trigonal GeSi<sub>2</sub> [P3m1] | GGA-PBE | volume 22 Å³/atom
orthorhombic YSc<sub>4</sub>N<sub>5</sub> [Immm] | PBE+rVV10L | calculated gap between filled and empty levels 0.000 eV
monoclinic ReWS<sub>4</sub> [Pm], isolated sheet, 1-layer slab | LDA (VWN) | density of states within about 0.2 eV of the Fermi level 0.491 states/eV per atom
monoclinic VSnSe<sub>4</sub> [P2/m], isolated sheet, 2-layer | PBE+D3(BJ) | work function 5.4 eV
cubic Ga<sub>4</sub>Sb<sub>3</sub>As [P-43m] | GGA-PBE | volume 28 Å³/atom
hexagonal TaMoS<sub>2</sub>Se<sub>2</sub> [P-6m2], substitutional Nb on the Ta site (NbTa), 1 out of 4 | rev-vdW-DF2 (remark: doubtful: the cells may differ in a second way, such as a distortion that only some of them made, so their differences needn't come from the stated change) | substitution energy -0.1 eV
Nb2As3P [Cm] | GGA-PBEsol | shear modulus (Hill average) 98.54 GPa | Young's modulus (Hill average) 240.5 GPa | Poisson's ratio (Hill average) 0.220 | longitudinal speed of sound in a polycrystal 6.226 km/s | transverse speed of sound in a polycrystal 3.729 km/s | elastic Debye temperature 475.4 K
cubic AlSb [F-43m] | RPBE+D3 | calculated band gap 1.3 eV [measured: band gap = 1.6 eV (300 K)]